Computed values

formula  case  theory  shortest I–Ru bond length between adsorbate and surface [Å]  C–H bond length in the adsorbate [Å]  C–C bond length in the adsorbate [Å]  C–I bond length in the adsorbate [Å]
CH$_{3}$CH$_{2}$I adsorbed on Ru(0001) precovered with 2,4-dimethylpentadienyl at 1.3 per nm²  1.59 nm² cell, dmpd: 2,4-dimethylpentadienyl  rev-vdW-DF2  2.69  1.10  1.50  2.31